First-principles data

| Compound | Symmetry | Method | Result |
|---|---|---|---|
| monoclinic Ag2SnTe2S | Cc, no. 9 | HSEsol | calculated min. direct gap 0.34 eV; volumetric mass density 5.96 g cm⁻³; decomposition energy (negative if stable) 46 meV/atom |
| monoclinic Ge5Te6 | C2/c, no. 15 | HSE06 | calculated min. direct gap 0.85 eV |
| MgAl2GeN4 | Pmn21 | HSE06 | calculated min. direct gap 4.88 eV; calculated energy gap including spin-orbit interaction 4.88 eV |
| trigonal MgGa2Te2S2 | P-3m1, no. 164 | r²SCAN+rVV10 | calculated min. direct gap 2.30 eV |
| trigonal BaZnOTe | P3m1, no. 156 | r2SCAN | calculated min. direct gap 2.45 eV |
| orthorhombic RbGe3As3 | Pnma, no. 62 | HSE06 | calculated min. direct gap 1.64 eV; volumetric mass density 4.42 g cm⁻³; decomposition energy (negative if stable) -10 meV/atom |
| CuMg2GaSe4 | I-42m | HSEsol | calculated min. direct gap 2.21 eV; volumetric mass density 4.37 g cm⁻³ |
| Na2Y2O(BO3)2 | P21/c | HSE06 | calculated min. direct gap 6.22 eV; calculated energy gap including spin-orbit interaction 6.18 eV |